alpha-Al2O3, phosphorus-on-aluminum substitution, charge state 0, C3 symmetry; RPBE at r2SCAN's lattice; average P–O bond length (3 bonds of the defect P, 80-site supercell, single k-point) 1.796 Å
α-quartz SiO2 (space group P3221), nitrogen-on-oxygen substitution adjacent to a phosphorus-on-silicon substitution, charge state +1, C1 symmetry; RPBE at r2SCAN's lattice; mean separation of the defect's phosphorus atom from 3 neighbouring oxygen atoms 1.558 Å; N–P bond length at the defect 1.622 Å